DFT results

HfB2O5 (space group P21/c)
functional: DFT (r2SCAN)
nearest-neighbour bond length d(B–O): 1.42 Å
nearest-neighbour bond length d(Hf–O): 2.08 Å

SrIrCu₃ (space group Cmcm)
functional: DFT (r2SCAN)
shortest Cu–Cu distance: 2.43 Å
shortest Ir–Ir distance: 2.49 Å
nearest-neighbour bond length d(Sr–Cu): 3.03 Å

Mg₅NbIr₆ (space group Immm)
functional: DFT (r2SCAN)
nearest-neighbour bond length d(Nb–Ir): 2.65 Å
nearest-neighbour bond length d(Mg–Ir): 2.67 Å

Mg₂SnI₆ (space group C2/m)
functional: r2SCAN+rVV10
nearest-neighbour bond length d(Mg–I): 2.92 Å
nearest-neighbour bond length d(Sn–I): 3.15 Å

K₃PaTi₂Te₆ (space group C2/m)
functional: r2SCAN+rVV10
nearest-neighbour bond length d(Ti–Te): 2.86 Å
nearest-neighbour bond length d(Pa–Te): 3.05 Å
nearest-neighbour bond length d(K–Te): 3.36 Å

TlFe₂S₂ (space group Cmcm)
functional: DFT (r2SCAN)
nearest-neighbour bond length d(Fe–S): 2.34 Å
nearest-neighbour bond length d(Tl–S): 3.24 Å

La₃RuAg (space group P1̄)
functional: DFT (r2SCAN)
nearest-neighbour bond length d(La–Ru): 2.61 Å
shortest Ag–Ag distance: 2.88 Å

Cr(SO4)2Br (space group C2/m)
functional: r2SCAN+U+rVV10
nearest-neighbour bond length d(S–O): 1.45 Å
nearest-neighbour bond length d(Cr–O): 1.94 Å
nearest-neighbour bond length d(Br–O): 2.88 Å

KInHfTe₃ (space group P2₁/m)
functional: r2SCAN+rVV10
nearest-neighbour bond length d(Hf–Te): 2.78 Å
nearest-neighbour bond length d(In–Te): 3.08 Å
nearest-neighbour bond length d(K–Te): 3.42 Å

Sr₂RhRuO₈ (space group P1)
functional: DFT (r2SCAN)
nearest-neighbour bond length d(Ru–O): 1.76 Å
nearest-neighbour bond length d(Rh–O): 1.87 Å
nearest-neighbour bond length d(Sr–O): 2.44 Å

K₃CaHAs₂O₈ (space group C2/m)
functional: DFT (r2SCAN)
nearest-neighbour bond length d(H–O): 1.21 Å
nearest-neighbour bond length d(As–O): 1.68 Å
nearest-neighbour bond length d(Ca–O): 2.31 Å
nearest-neighbour bond length d(K–O): 2.65 Å

Na₅Fe₃F₁₄ (space group P2₁/c)
functional: r2SCAN+U
nearest-neighbour bond length d(Fe–F): 1.90 Å
nearest-neighbour bond length d(Na–F): 2.23 Å

SrMgPt₂Sn (space group I4̄m2)
functional: DFT (r2SCAN)
shortest Pt–Pt distance: 2.65 Å
nearest-neighbour bond length d(Mg–Pt): 2.70 Å
nearest-neighbour bond length d(Pt–Sn): 2.70 Å
nearest-neighbour bond length d(Sr–Pt): 3.35 Å

ytterbium(II) borohydride (Yb(BH₄)₂) (space group Fddd)
functional: DFT (r2SCAN)
nearest-neighbour bond length d(B–H): 1.22 Å
nearest-neighbour bond length d(Yb–H): 2.31 Å

MgBeGeO₄ (space group I4̄)
functional: DFT (r2SCAN)
nearest-neighbour bond length d(Be–O): 1.62 Å
nearest-neighbour bond length d(Ge–O): 1.76 Å
nearest-neighbour bond length d(Mg–O): 2.00 Å

CsCu2TcBr8 (space group C2/m)
functional: r2SCAN+U+rVV10
nearest-neighbour bond length d(Cu–Br): 2.34 Å
nearest-neighbour bond length d(Tc–Br): 2.51 Å
nearest-neighbour bond length d(Cs–Br): 3.65 Å

Rb₃As₂Cl₉ (space group P3̄m1)
functional: r2SCAN+rVV10
nearest-neighbour bond length d(As–Cl): 2.34 Å
nearest-neighbour bond length d(Rb–Cl): 3.50 Å

C₇H₁₀Cl₂F₆N₃O₄P₃ (space group P2₁)
functional: r2SCAN+rVV10
nearest-neighbour bond length d(C–H): 1.08 Å
nearest-neighbour bond length d(C–F): 1.35 Å
nearest-neighbour bond length d(C–O): 1.43 Å
nearest-neighbour bond length d(P–N): 1.57 Å
nearest-neighbour bond length d(P–O): 1.57 Å
nearest-neighbour bond length d(P–Cl): 2.01 Å

Ag₄Al (space group I4/m)
functional: DFT (r2SCAN)
nearest-neighbour bond length d(Ag–Al): 2.83 Å

La4FeSb2S10 (space group Pbcm)
functional: DFT (r2SCAN)
nearest-neighbour bond length d(Fe–S): 2.29 Å
nearest-neighbour bond length d(Sb–S): 2.46 Å
nearest-neighbour bond length d(La–S): 2.92 Å

CH6MnN10 (space group P21/c)
functional: r2SCAN+rVV10
nearest-neighbour bond length d(N–H): 1.03 Å
nearest-neighbour bond length d(C–H): 1.09 Å
shortest N–N distance: 1.17 Å
nearest-neighbour bond length d(Mn–N): 2.15 Å

NdPuZn₂Sb₂O₂ (space group P4mm)
functional: DFT (r2SCAN)
nearest-neighbour bond length d(Pu–O): 2.34 Å
nearest-neighbour bond length d(Nd–O): 2.39 Å
nearest-neighbour bond length d(Zn–Sb): 2.70 Å

BaSF₆ (space group C2)
functional: DFT (r2SCAN)
nearest-neighbour bond length d(S–F): 1.59 Å
nearest-neighbour bond length d(Ba–F): 2.56 Å

Ca₂Cu₃In₅ (space group Cmc2₁)
functional: DFT (r2SCAN)
nearest-neighbour bond length d(Cu–In): 2.66 Å
nearest-neighbour bond length d(Ca–Cu): 2.97 Å